Simulation summary

wurtzite GaN with In on 8.33% of the cation sites, (0001) film at +3% biaxial strain, one quasi-random Ga44In4N48 cell, single domain / r2SCAN+rVV10 / clamped-ion piezoelectric stress constant e33 -0.75 C/m2 / relaxed-ion minus clamped-ion piezoelectric constant e33 1.97 C/m2 / clamped-ion elastic constant C33 404 GPa
m-HfO$_2$($\bar{1}$11) with surface hydroxyls present as bridging OH (2.3 nm⁻²) and terminal OH (2.3 nm⁻²), reaction Hf(NMe2)4 → HfC6H18N3* + C2H6N(H)* (in which the surface's O-H bond parts, with what it took from the surface in brackets; Hf(NMe2)4 = tetrakis(dimethylamido)hafnium), 1.31 nm² cell, gas at 10 Pa / transition-state theory on r2SCAN+rVV10 (remark: this method missed its lab check on sticking probabilities; with estimated vibrations) / log10 of the prefactor of the reaction from the adsorbed state in s⁻¹ at 250 °C 12.7 / log10 of the first-order rate constant for reaction of the adsorbed species, in s⁻¹, at 250 °C 1.8
Mo3Si (Pm-3n), interstitial O, another low site, O next to 1 Si and 3 Mo, 1.25 Å from the nearest ideal Si site / RPBE on rescaled r2SCAN geometries (remark: not checked against measurements) / ZPE-uncorrected site energy measured from the r2SCAN-preferred oxygen site (coordination of 1 Si and 3 Mo) 0.15 eV
SiCl adsorbed on Mo(110) already carrying 14.3 Si adatoms per square nanometre, 1.12 nm² cell / optB88-vdW//rev-vdW-DF2 (remark: the same calculation in rev-vdW-DF2 missed its lab check on clean surfaces) / formation energy relative to SiH$_4$(g), HCl(g) and H$_2$(g) -1.06 eV
AlEt3 adsorbed on bare Si(100), with buckled dimers (p(2×2)), coverage 0.85 per nm², intact / rev-vdW-DF2//r2SCAN+rVV10 (remark: the same calculation in r2SCAN+rVV10 missed its lab check; counts from the monomer, though the vapour can be largely dimers; at best metastable, as a reacted form is lower in r2SCAN+rVV10) / adsorbate binding energy E$_b$ (more negative = stronger binding) -1.37 eV
a shorted capacitor of polar (Pca21) Hf0.5Zr0.5O2 (001) between Mo(110) electrodes, 8 cation planes thick, ordered alloy, bcc Mo strained to fit the film, abrupt single-domain model, polarization counted from cubic fluorite, with 1/2 F added for each outermost cation at its top interface, polarized away from the top interface / PBEsol with a finer k-mesh on r2SCAN+rVV10 geometries (remark: the same calculation in HSE06 missed its lab check) / φ$_{Bn}$ at the interface where P points from the electrode into the film 1.18 eV / Schottky barrier for electrons Φ$_{Bn}$ (P toward the contact) 1.30 eV / E$_F$ − E$_V$ at the interface that the polarisation points away from 2.85 eV / hole barrier Φ$_h$ at the interface with positive bound polarization charge 2.73 eV
GaN (P63mc) with Sn on 2.78% of the Ga sites (1.2×10²¹ cm⁻³), periodic array of neutral dopants, at the undoped r2SCAN lattice, no spin-orbit coupling / HSE06 on r2SCAN geometries (remark: not checked against measurements) / no. of mobile electrons per dopant atom 1 / calculated intrinsic band gap of the host material 3.199 eV
underdense amorphous InGaZnO$_4$ of density 4.75 g/cm³, O atom (of a hydroxyl; neighbours Ga at 1.94 Å (which has 4 O), Zn at 2.07 Å (4 O), Zn at 2.44 Å (5 O); H at 0.990 Å; 0.99 Å from the defect) at interstitial H (charge -1; as a hydroxyl; nearest metals Ga at 2.4 Å, Ga at 2.5 Å, Zn at 2.5 Å, Zn at 3.2 Å and In at 3.4 Å) / HSE06 on r2SCAN geometries (remark: such values missed their lab check; a learned potential made the glass; metals trap two of the electrons, and in HSE06 such forms are almost never as stable as charge +1; includes a lasting rearrangement of the glass) / ¹⁷O quadrupole coupling constant (C_Q) -4.56 MHz / electric field gradient asymmetry parameter 0.83
interstitial N$_2$ molecule in amorphous In-Ga-Zn oxide (In:Ga:Zn = 1:4:1), at a site beside a void where it rests at charge 0 as an N2 molecule, with N bonded to no metal, and N bonded to no metal, Fermi level at the conduction band minimum, against N2 gas / DD-PBE0 (remark: a learned potential made the glass; not checked against measurements; without dispersion; one site in one model) / defect formation energy, q = 0 1.64 eV
calcium and silicon co-doped AlN, hexagonal BN-like polymorph with planarity enforced, 8.33% and 8.33% of cation sites respectively, clamped to the wurtzite phase's (0001) plane at -2% biaxial strain, one quasi-random Al40Ca4Si4N48 cell / r2SCAN+rVV10 / effective coordination number around N 3.1 / average bond distance of N to its bonded neighbors 1.780 Å
polar Pca2₁ Hf$_{0.5}$Zr$_{0.5}$O$_2$ containing Ba on 6.25% of cation sites together with compensating O-site vacancies on 3.12% of O sites, stress-free, one quasi-random Hf15Zr15Ba2O62 cell, single domain, axis 1 the long one and 3 along the polarization as counted from fluorite / r2SCAN (remark: not checked against measurements) / piezoelectric strain coefficient d$_{33}$ -2.0 pm/V / piezoelectric strain coefficient d$_{31}$ -3.4 pm/V / piezoelectric strain coefficient d$_{32}$ -4.5 pm/V / piezoelectric strain coefficient d$_{15}$ -5.7 pm/V / piezoelectric strain coefficient d$_{24}$ 5.5 pm/V / film piezoelectric modulus d33,f under substrate clamping, along c -4.30 pm/V
La-doped wurtzite GaN with La on 33.3% of cation sites, (0001) film at -3% biaxial strain, one quasi-random Ga32La16N48 cell / r2SCAN+rVV10 / unit-cell volume per cation site 27.52 Å³ / c/a 1.724 / average internal parameter u 0.3707 / average in-plane normal stress, (σ$_1$ + σ$_2$)/2, tension positive -5.0 GPa